Simulation summary

Within HSEsol, MgCdPN3 [P21] is found to have an E_f of -0.7 eV atom⁻¹. Mn₄RhBi₄ [P6₃/mmc] was studied in r²SCAN, where its net magnetization equals 1.8 μB per atom. Fe2TiO5 [P-1] was studied in r2SCAN+U, where its computed bandgap energy equals 2.0 eV. Experimentally, Fe2TiO5 (Cmcm) has a band gap of 2.1 eV. SmAsTe [Pnma] was studied in r²SCAN (remark: 4f moments left out), where its net magnetization equals 0.0 μB per atom. Hf₃Ni₃Sb₄ [R3m] (spin polarisation off) was studied in r²SCAN, where its E_f equals -0.6 eV atom⁻¹. Within vdW-DF3-opt2, DyAgS₂ [P3̄m1] (remark: 4f moments left out) is found to have a net magnetization of 0.0 μB per atom. K₂PbBi₃ [P6₃/mmc] was studied in r²SCAN, where its volume per atom equals 36 Å³/atom. Within PBE, Na₂MgO₂ [P3̄m1] is found to have a net magnetization of 0.0 μB per atom.